{"formula": "In₃GaAl₂P₆", "sg": "#156", "xc": "PBEsol", "heat of formation [eV/atom]": -0.33}
{"formula": "In7P2As4Sb", "sg": "R3m", "xc": "PBEsol", "remark": "without LO-TO splitting", "highest phonon wavenumber at q = 0 (without LO–TO splitting) [cm^-1]": 308}